Computed values

At the rev-vdW-DF2 level, Nb substituting for Mo in MoO3-II (space group P21/m) (1 in 8) shows a substitution energy E_sub of -0.2 eV. According to GLLB-SC, WMoTe4 (space group Cm) has a directionally averaged hole effective mass (harmonic mean) of 1.482 m_e. According to DFT-PBEsol, NaZn2Ga2 (space group I4/mmm) has a density of electronic states g(E) within roughly 0.2 eV on either side of the Fermi level of 0.412 states/eV per atom. According to DFT-PBEsol, trigonal Se (space group P3221) (under +1.6% of biaxial strain in the (0001) plane) has a unit cell dimension a of 4.123 angstrom and a cell length c of 5.070 angstrom. Experimentally, unstrained Se (trigonal A8, P3121) has a = 4.364, c = 4.959 Å (298 K).